With r²SCAN+U, we obtain for cubic CaCrF6 in #225 an onset of opposite-spin states below the top of the valence band of 1.46 eV and an energy separation between the spin-up and spin-down conduction band minima of 1.51 eV.
With r²SCAN+rVV10, we obtain for hexagonal BiCs4Li2Sb in #187 an average volume per atom of 42.4 Å³/atom.